Within PET-OMat-S (machine-learned potential), Au4Ga3Sb (space group #139) is found to have an E_form of -0.11 eV/atom.